First-principles data

| formula | method | energy from the start [eV] |
|---|---|---|
| Si(001) slab with 4 Cl and 2 Si as extra atoms (model 827743) | PBEsol | -0.11 |